| Compound | Symmetry | Theory | Formation energy [eV per atom] |
|---|---|---|---|
| LiCuPtO4 (lithium copper platinum oxide) | Imma, #74 | r2SCAN+U | -1.1 |
| Rb2CeCuF8 (rubidium cerium copper fluoride) | P-1, #2 | r2SCAN+U | -3.2 |